Q: What does r2SCAN meta-GGA give for HfTi<sub>5</sub>Si<sub>6</sub> (space group Pmmm) (under 5 GPa pressure)?
A: The lattice constant a is 3.653 Å, the unit-cell parameter b is 4.147 Å, the c-axis lattice parameter is 11.39 Å, the crystallographic density D<sub>x</sub> is 5.642 g/cm^3, the avg. NN distance r<sub>NN</sub> is 2.618 Å and the shortest Ti–neighbor distance in the first coordination shell is 2.594 Å.

Task: estimate the PW91 result for Co<sub>2</sub>AgCu<sub>2</sub> (space group R-3m) (+2.4% equibiaxial strain in (0001)).
Answer: magnetic moment 0.68 μ_B/atom